First-principles data

formula & symmetry & case & theory & density of states within about 0.4 eV of the Fermi energy [states/eV per atom] \\
\hline
tetragonal TiMo$_2$ & I4/mmm, No. 139 & zirconium atom occupying a titanium lattice site (ZrTi), substituted fraction x = 1/9 & r2SCAN meta-GGA & 0.842 \\